Computed values

LaMgAg₂In₂ (P3̄m1) was studied in DFT-r2SCAN, where its interband ε2 (0.5 eV) equals 59, its interband ε2 (0.75 eV) equals 49, its interband ε2 (1 eV) equals 25, its interband ε2 (1.25 eV) equals 19, its interband ε2 (1.5 eV) equals 14 and its interband ε2 (2 eV) equals 15.

ordered Ta₁.₅Nb₁.₅B₂ (Amm2) was studied in DFT-r2SCAN, where its interband ε2 (0.5 eV) equals 37, its interband ε2 (0.75 eV) equals 34, its interband ε2 (1 eV) equals 35, its interband ε2 (1.25 eV) equals 35, its interband ε2 (1.5 eV) equals 29 and its interband ε2 (2 eV) equals 23.

BaPdSb₃ (Cmcm) was studied in r2SCAN+rVV10, where its interband ε2 (0.5 eV) equals 70, its interband ε2 (0.75 eV) equals 46, its interband ε2 (1 eV) equals 25, its interband ε2 (1.25 eV) equals 18, its interband ε2 (1.5 eV) equals 15 and its interband ε2 (2 eV) equals 14.

Within DFT-r2SCAN, La₂Pd₄SnSi₃ (P4̄m2) is found to have an interband ε2 (0.5 eV) of 50, an interband ε2 (0.75 eV) of 36, an interband ε2 (1 eV) of 26, an interband ε2 (1.25 eV) of 19, an interband ε2 (1.5 eV) of 14 and an interband ε2 (2 eV) of 14.

Sc₄PdCu₂Zn (R3̄m) was studied in DFT-r2SCAN, where its interband ε2 (0.5 eV) equals 95, its interband ε2 (0.75 eV) equals 33, its interband ε2 (1 eV) equals 16, its interband ε2 (1.25 eV) equals 9.4, its interband ε2 (1.5 eV) equals 9.0 and its interband ε2 (2 eV) equals 7.6.

Y₃Pt₂Zn₃ (P6̄2m) was studied in DFT-r2SCAN, where its interband ε2 (3 eV) equals 9.5 and its interband ε2 (5 eV) equals 6.8.

Y4NiPd3 (Pm) was studied in DFT-r2SCAN, where its interband ε2 (3 eV) equals 9.4 and its interband ε2 (5 eV) equals 6.8.

Ca₃Pt₉SiB₂ (P3̄m1) was studied in DFT-r2SCAN, where its interband ε2 (3 eV) equals 11 and its interband ε2 (5 eV) equals 5.7.

Within DFT-r2SCAN, RhTi₂S₄ (C2/m) is found to have an interband ε2 (3 eV) of 10 and an interband ε2 (5 eV) of 7.8.

HfZr₄C₄ (I4/m) was studied in DFT-r2SCAN, where its interband ε2 (0.5 eV) equals 32, its interband ε2 (0.75 eV) equals 22, its interband ε2 (1 eV) equals 15, its interband ε2 (1.25 eV) equals 18, its interband ε2 (1.5 eV) equals 17 and its interband ε2 (2 eV) equals 14.

RuRhIn2 (P4/mmm) was studied in DFT-r2SCAN, where its interband ε2 (3 eV) equals 12 and its interband ε2 (5 eV) equals 5.0.

ErCdGa (P6̄2m) was studied in DFT-r2SCAN, where its interband ε2 (0.5 eV) equals 22, its interband ε2 (0.75 eV) equals 31, its interband ε2 (1 eV) equals 41, its interband ε2 (1.25 eV) equals 33, its interband ε2 (1.5 eV) equals 30 and its interband ε2 (2 eV) equals 26.

CaAu2InAl (P4/nmm) was studied in DFT-r2SCAN, where its interband ε2 (0.5 eV) equals 110, its interband ε2 (0.75 eV) equals 57, its interband ε2 (1 eV) equals 32, its interband ε2 (1.25 eV) equals 23, its interband ε2 (1.5 eV) equals 19 and its interband ε2 (2 eV) equals 17.

pentacopper silicide (P6̄2m) was studied in DFT-r2SCAN, where its interband ε2 (3 eV) equals 10 and its interband ε2 (5 eV) equals 6.8.

Within DFT-r2SCAN, Mg2Pd5Sb2 (P4/mmm) is found to have an interband ε2 (3 eV) of 9.7 and an interband ε2 (5 eV) of 4.8.

Within r2SCAN+rVV10, Ba4PI2Br (P2/m) is found to have an interband ε2 (0.5 eV) of 18, an interband ε2 (0.75 eV) of 8.8, an interband ε2 (1 eV) of 3.1, an interband ε2 (1.25 eV) of 1.7, an interband ε2 (1.5 eV) of 1.1 and an interband ε2 (2 eV) of 0.60.

Within DFT-r2SCAN, PuRu₃C (Pm3̄m) is found to have an interband ε2 (3 eV) of 19 and an interband ε2 (5 eV) of 14.

La₂Rh₃IrP₄ (P4̄m2) was studied in DFT-r2SCAN, where its interband ε2 (0.5 eV) equals 49, its interband ε2 (0.75 eV) equals 28, its interband ε2 (1 eV) equals 21, its interband ε2 (1.25 eV) equals 19, its interband ε2 (1.5 eV) equals 23 and its interband ε2 (2 eV) equals 17.

Y₂MgNi₂ (Immm) was studied in DFT-r2SCAN, where its interband ε2 (0.5 eV) equals 53, its interband ε2 (0.75 eV) equals 44, its interband ε2 (1 eV) equals 29, its interband ε2 (1.25 eV) equals 24, its interband ε2 (1.5 eV) equals 23 and its interband ε2 (2 eV) equals 17.

Ta₁₁Nb (Cmmm) was studied in DFT-r2SCAN, where its interband ε2 (3 eV) equals 15 and its interband ε2 (5 eV) equals 15.

Rh₂Ge (Fm3̄m) was studied in DFT-r2SCAN, where its interband ε2 (3 eV) equals 6.6 and its interband ε2 (5 eV) equals 8.8.

Within DFT-r2SCAN, Ca3MgAg2 (P4/mmm) is found to have an interband ε2 (3 eV) of 3.8 and an interband ε2 (5 eV) of 2.5.

Ca₂Ir₃Al₉ (Cmcm) was studied in DFT-r2SCAN, where its interband ε2 (0.5 eV) equals 66, its interband ε2 (0.75 eV) equals 40, its interband ε2 (1 eV) equals 30, its interband ε2 (1.25 eV) equals 16, its interband ε2 (1.5 eV) equals 11 and its interband ε2 (2 eV) equals 6.7.

Within DFT-r2SCAN, WRu2Pt (P4/mmm) is found to have an interband ε2 (0.5 eV) of 32, an interband ε2 (0.75 eV) of 44, an interband ε2 (1 eV) of 61, an interband ε2 (1.25 eV) of 74, an interband ε2 (1.5 eV) of 55 and an interband ε2 (2 eV) of 48.